We ran GGA-PBEsol on a slab model of the (100) surface of Al2Y4O (about 11 Å thick (on the ordered crystal's own axes)) and found that its electronic density of states near the Fermi level (within about 0.2 eV) is 0.828 states/eV per atom.